First-principles data

Formula  Method  Remark  Nearest-neighbor Al distance at the saddle point of the minimum-barrier hop [angstrom]  Adatom z coordinate at the saddle point of the easiest hop, with the clean surface's topmost atom at z = 0 [angstrom]  Adatom local spin magnetic moment, magnitude, by Hirshfeld analysis at the saddle of the minimum-barrier hop [μ_B]
a single Ti adatom on Al(111)  r2SCAN+rVV10  -  2.59  1.99  2.04
one Al adatom on pseudomorphic 2 ML Al/Ru(0001)  r2SCAN+rVV10  the added element's arrangement is assumed  2.70  2.20  0.00